Computed values

TaPt9Zn2 [P4/mmm] by DFT-r2SCAN => imaginary part of the interband dielectric function at 3 eV 18, imaginary part of the interband dielectric function at 5 eV 7.3